Computed values

| compound | symmetry | system | method | remark | result |
|---|---|---|---|---|---|
| Y on the Al site at the 180° domain boundary on the (21$\bar{3}$0) plane in wurtzite AlN | - | IDB* kinked at intervals of 2½ cells, wall step carried by those kinks, +4% equibiaxial strain normal to P, charge 0, areal defect density on the wall of 1 per 83 Å² | r2SCAN+rVV10 | - | shortest bond of Y (at its best place at the wall) 2.20 Å; Bader charge of Y (at its best place at the wall) 2.00 e; shortest bond of Y (in its preferred domain) 2.20 Å; Bader charge of Y (in its preferred domain) 2.00 e |
| hexagonal 2H-WSe$_{2}$ (P63/mmc) with Se sites 1.56% occupied by P (5.0×10²⁰ dopants/cm³) | - | layered bulk crystal, periodic neutral dopants, pristine r2SCAN+rVV10 cell, no SOC | TASK on r2SCAN+rVV10 geometries | not checked against measurements | energy of the conduction valley at 0.25 of the way from K to H relative to the band edge (undoped host) 0.096 eV; change on doping in the energy of the conduction valley at 0.25 of the way from K to H relative to the band edge -0.014 eV; depth of the valence valley at K below the valence band edge (undoped host) 0.222 eV; change on doping in the depth of the valence valley at K below the valence band edge 0.029 eV |
| MoB | I41/amd | r2SCAN structure | DFT (PBEsol) | - | mean Fermi velocity 6.24 ×10⁵ m/s |
| cobalt cluster (n = 5) on a bare TaN(100) substrate in the distorted cubic phase | - | lowest-energy flat-lying configuration | DFT (PBEsol) | the program warned about an electronic state; a soft, vacancy-free slab, unlike the real crystal; the flat form isn't level | shortest Co-Co distance within the cluster 2.21 Å; shortest distance to a surface N atom 1.79 Å; net Bader charge on the cluster -0.69 e; net Hirshfeld spin moment on the cluster 5.4 μB; adhesion energy against the free cluster frozen in this shape (positive if bound) 9.68 eV |
| β-Si$_{3}$N$_{4}$(0001) with surface densities of 6.0 nm⁻² for NH$_{2}$ and 6.0 nm⁻² for NH | - | band of the antisymmetric Si-N stretch of NH bonded to two Si (one mode per cell) at the reacting site after the step N-H* + SiMe3Cl → N-SiMe2Cl* + CH4, A$_{cell}$ = 1.5 nm² | HSE06-D3(BJ) | such values missed their lab check in r2SCAN+rVV10; the product may have lower forms | harmonic wavenumber 1032 cm-1 |
| aluminum (Al) | Fm$\bar{3}$m | Mn_Al-O_i pair, 3.41 Å pair in a 108-site cell, 2 host atoms common to both first shells, O–Al coordination number 4 | r2SCAN meta-GGA | not checked against measurements; may not be converged with the k-mesh | binding energy (positive if they attract) -0.016 eV |
| MoS$_{2}$ nanosheet one layer thick, carrying 8.6 H adatoms per square nanometre | - | A = 1.40 nm² per surface cell | r2SCAN+rVV10 | a rebuilt layer, which a real surface needn't reach | mean Bader charge (added H bonded to 1 S) 0.07 e; mean H-S bond length (added H bonded to 1 S) 1.391 Å |
| Si(100)-(2×1), with one NH2 and one H on each dimer, and every NH2 on the same side of the row | - | etch step (*Si)2(*SiH)Si(NH2) + HF(g) + H2O(g) → (*Si)2(*SiH)SiF + H2O(g) + NH3(g) (HF replacing NH2, with H2O as the proton's relay), 1.18 nm² cell | rev-vdW-DF2//r2SCAN+rVV10 | not checked against measurements | co-adsorption energy of both molecules before reaction (negative if bound) -1.37 eV; reaction energy (from the separated reactants to the separated products) -0.79 eV; reaction energy (from the separated reactants to the adsorbed products, before desorption) -1.49 eV; desorption energy of both gaseous products 0.71 eV |
| 4H-silicon carbide | - | (H$_{i}$–Cl$_{C}$) defect complex, 4H polytype, charge -1, spin 1/2, on the hexagonal site of C, about C1 symmetry, nucleus: H with 1 Si at 1.49 Å, part of the defect, 5.26 Å from the atom with the most spin | r2SCAN on HSE06 geometries | - | isotropic ¹H hyperfine coupling a -0.24 MHz; axial ¹H hyperfine coupling b (A∥ = a + 2b) 0.27 MHz; net spin on the atom (in its Voronoi cell) 0.000 electrons |
| wurtzite AlN(0001) film sandwiched between two Ta(111) electrodes under short-circuit boundary conditions | - | 8 cation planes thick, bcc Ta strained to fit the film, abrupt single-domain model, at the interface that the polarization points away from | r2SCAN+rVV10 | not checked against measurements; an electrode reconstructed | distance from the film's outermost cations to the electrode's first plane 2.47 Å; buckling of the electrode's first plane 0.03 Å; Bader charge of the nearer half of the electrode 4.37 e/nm²; mean Bader charge of the film's outermost N -2.22 e; greatest height of the film's N beyond its outermost cations 0.71 Å |
| wurtzite AlN with compensating vacancies on 2.08% of the cation sites and compensating vacancies on 2.08% of the N sites | - | stress-free, Al47N47 cell, single domain | DFT-LDA | - | piezoelectric constant d33 7.0 pm/V; piezoelectric constant d31 -2.8 pm/V; piezoelectric constant d15 -3.2 pm/V; piezoelectric constant d33,f of a clamped film (along c) 5.15 pm/V |
| Sc-doped wurtzite AlN with Sc on 8.33% of cation sites | - | (0001) epitaxial film, -3% biaxial strain, alloy modeled by one Al$_{44}$Sc$_{4}$N$_{48}$ SQS, polarization reversal of 48 formula units along the lowest path found without constraints | r2SCAN+rVV10 | - | volume per cation site (at the transition state) 20.98 Å³; c/a ratio (at the transition state) 1.712; calculated band gap (at the transition state) 4.33 eV |
| the gas-phase reaction SiF3(OiPr) → SiHF3 + Me2CO | - | - | r2SCAN-D4//PBE0-D3(BJ) | not checked against measurements | reaction enthalpy at 298 K 165.2 kJ/mol |
| InGaZnO$_{4}$ in the amorphous phase | - | O atom (bonded to 3 In and 1 Zn at 2.03 to 2.24 Å), pristine structure from quench run 5 | LAK on r2SCAN geometries | such values missed their lab check; a learned potential made the glass | quadrupole coupling C_Q of ¹⁷O 2.52 MHz |
| clean monoclinic ZrO$_{2}$($\bar{1}$11) slab | - | surface Zr atom (bonded to 6 O, and to O of the adsorbate; 1.0 Å below the adsorbate-free surface's top heavy atom; one of 2 alike) beside intact adsorbed hexafluoroacetylacetone (enol), at a coverage of 0.75/nm² | r2SCAN on r2SCAN+rVV10 geometries | at best metastable, as a reacted form is lower | Bader charge of Zr (ground state) 2.68 e; Bader charge of Zr (with the core hole, counting its charge) 2.71 e; range of the initial-state Zr 3d5/2 shifts over the like atoms (highest less lowest) 0.16 eV |
| HfO$_{2}$ glass | - | reaction Hf-O + CH3OH → Hf-OCH3 + H-O of one molecule with one Hf-O bond, one representative bond, d(Hf–O) = 2.2 Å, forming ∠Hf–O–Hf = 103° and 144°, attacked Hf bound to 8 O, leaving O to 3 Hf | r2SCAN+rVV10 | this method missed its lab check on reaction energies; a learned potential made the glass; other bonds change too; the search is unsure in glasses with a metal; the attacked bond doesn't fully break | reaction energy (from the free gas and the empty glass, negative if favourable) 3.13 eV |
| reaction Ru(CO)$_{3}$(OH$_{2}$)(g) + e⁻ → Ru(CO)$_{2}$(OH$_{2}$)(g) + CO⁺(g) + 2e⁻ | - | - | B2GP-PLYP-D3(BJ)//ωB97X-D3(BJ) | not checked against measurements | thermochemical threshold energy at 0 K 15.66 eV |
| TiSi2 | Fddd | free-standing 1.7 nm thick (001) film, with a the shortest axis and c the longest, 8 atomic layers, with 5.1 H atoms/nm² adsorbed in an ordered layer on the top face | PBEsol on rescaled r2SCAN geometries | this method missed its lab check on elements' work functions | work function (mean of the top and bottom faces) 3.82 eV |
| MoI$_{2}$(ads) on the mixed Mo–Si termination of tetragonal MoSi$_{2}$(110) | - | - | rev-vdW-DF2 | - | shortest bond from adsorbate Mo to surface Si 2.35 Å; shortest bond from adsorbate Mo to surface Mo 2.59 Å; shortest bond from adsorbate I to surface Mo 2.87 Å; longest Mo-I bond length within the adsorbate 2.75 Å |
| YPtGe | Pnma | r2SCAN structure, axes b < a < c | DFT (PBEsol) | - | mean Fermi velocity 5.49 ×10⁵ m/s |
| one fluorine atom introduced into the amorphous Ta$_{2}$N structure | - | no ZPVE, mean of per-cell values | RPBE on rescaled r2SCAN geometries | not checked against measurements; a cell of the glass isn't fully settled; a most stable site has a host atom moved to another place, and a lower one may have been missed; a learned potential made the glass | solution energy at the most stable site (per atom, from F2 gas) -3.25 eV |
| an isolated pair of neutral Cr and Ge atoms | - | lowest electronic state found, head-on collision, by centre-of-mass energy | scalar-relativistic MP2 | not checked against measurements | distance of closest approach (at 1 eV) 1.889 Å; distance of closest approach (at 3 eV) 1.735 Å; distance of closest approach (at 10 eV) 1.506 Å; distance of closest approach (at 30 eV) 1.262 Å; distance of closest approach (at 100 eV) 0.996 Å; distance of closest approach (at 300 eV) 0.762 Å |
| L12 Al3Sc | Pm-3m | Rh on Sc's site | RPBE | not checked against measurements | relaxation volume -3.3 Å³; slope of the formation energy with tensile biaxial strain in the (001) plane (minimum over orientations) 3 meV/%; slope of the formation energy with tensile biaxial strain in the (001) plane (maximum over orientations) 75 meV/%; slope of the formation energy with tensile strain under uniaxial stress along [100] (minimum over orientations) -29 meV/%; slope of the formation energy with tensile strain under uniaxial stress along [100] (maximum over orientations) 31 meV/% |
| ruthenium aluminide (RuAl) | Pm$\bar{3}$m | tensile loading in the [211] direction, uniaxial stress state | r2SCAN meta-GGA | run without spin, though a magnetic state lies lower at the highest stress | stiffness of the softest long-wavelength acoustic wave (at 10% tensile strain) 63.9 GPa; stiffness of the softest long-wavelength acoustic wave (at 12.5% tensile strain) 46.9 GPa |
| ZrCo$_{2}$Si$_{2}$ | I4/mmm | (100) single crystal, in-plane transport perpendicular to [010], fully diffuse surface scattering (p = 0) | r2SCAN + a Boltzmann size-effect model | not checked against measurements; its bulk resistivity comes from a calculation that missed its lab check | square-wire resistivity at 295 K (5 nm wide) 20.7 μΩ cm; square-wire resistivity at 295 K (10 nm wide) 14.2 μΩ cm; square-wire resistivity at 295 K (20 nm wide) 10.7 μΩ cm |
| hydroxylated α-cristobalite SiO$_{2}$(101) (single silanols, 4.9 OH/nm²) | - | band of the C-O stretch of CO bonded to Mo (the lower in wavenumber of 2 such; 4 modes per cell) at the reacting site after the step Mo(CO)6 → Mo(CO)5* + CO, A$_{cell}$ = 1.6 nm² | DFT (PBEsol) | not checked against measurements; the product may have lower forms; rough, from few k-points | infrared intensity (per cell, summed over both in-plane directions) 4700 km/mol |
| SrTiO$_{3}$ (perovskite, 4 f.u.) with Sc-for-Ti substitution (×2) and O vacancy (×1) | - | minimum-energy configuration among those examined, no residual stress, sp. gr. Cm | DD-PBE0 on r2SCAN+rVV10 geometries | not checked against measurements | calculated band gap 5.02 eV |
| wurtzite gallium nitride | - | Si$_{N}$ defect, total magnetic moment 1 μB for q = +2 and 2 μB for q = +1, metastable configuration at q = +2 | HISS | one charge is never the lowest (negative U); the same atoms are lower as another defect | mass-weighted displacement ΔQ between the charge states (+2/+1) 1.83 amu^½ Å; largest displacement of an atom between the charge states (+2/+1) 0.15 Å |
| gaseous LaCl2(NMe2) | - | name: dichloro(dimethylamido)lanthanum | r2SCAN-D4//ωB97X-D3(BJ) | not checked against measurements | vertical ionization energy 8.18 eV; adiabatic ionization energy 7.40 eV; vertical electron affinity 0.94 eV; adiabatic electron affinity 1.01 eV; anion vertical detachment energy 1.10 eV |
| polar orthorhombic (Pca21) Hf0.5Zr0.5O2 with Ca on 6.25% of the cation sites and compensating vacancies on 3.12% of the O sites | - | (111) film at 0% biaxial strain, one quasi-random Hf15Zr15Ca2O62 cell, single domain, axis 1 the long one and 3 along the polarization as counted from fluorite | DFT (PBEsol) | not checked against measurements | piezoelectric constant e33 -1.05 C/m²; piezoelectric constant e31 -0.86 C/m²; piezoelectric constant e32 -1.44 C/m²; piezoelectric constant e15 -0.14 C/m²; piezoelectric constant e24 0.64 C/m² |
| the gas-phase dissociative electron attachment e⁻ + SiH2I2 → SiH2I⁻ + I | - | - | B2GP-PLYP-D3(BJ)//ωB97X-D3(BJ) | not checked against measurements | thermochemical threshold energy at 0 K 0.98 eV |
| gas-phase reaction BH2(OSiMe3) → BH2 + OSiMe3 | - | - | CCSD(T)//PBE0-D3(BJ) | not checked against measurements | bond dissociation enthalpy at 298 K 638.2 kJ/mol |